First-principles data

Pd at the Σ7 (321)[-111] symmetric tilt grain boundary in bcc Mo, substituting for Mo 2.0 Å from the boundary plane, one solute atom per 0.93 nm² by r²SCAN (remark: this method missed its lab check) => impurity segregation energy with respect to the substitutional position in bulk Mo (negative = attractive) -0.68 eV